Simulation summary

crystal, space group, case, theory, mean atomic volume [Å^3/atom]
BaNiZnF6, P312, -, MACE-MPA-0 (machine-learned potential), 16.1
SrAl2Te4, P4/nbm, -1% (110) biaxial strain, r²SCAN, 33.3